formula & space group & functional & mean Bader basin volume (Re) [Å³] & mean Bader basin volume (C) [Å³] & mean Bader basin volume (O) [Å³] & mean Bader basin volume (N) [Å³] & mean Bader basin volume (H) [Å³] & mean Bader basin volume (Cl) [Å³] \\
\hline
C$_{18}$H$_{22}$Cl$_{4}$N$_{10}$O$_{3}$Re$_{2}$ & C2/m, monoclinic & r2SCAN+rVV10 & 11.6 & 10.8 & 16.0 & 13.0 & 5.9 & 31.1 \\